Calculated properties

Calculations on $\mathrm{N_{i}}$ in tetragonal Nb$_3$B$_2$ (niobium boride) in P4/mbm, No. 127 with GGA-PBEsol (remark: sensitive to the k-mesh) yield a N–host binding energy for a single guest atom of 0.24 eV.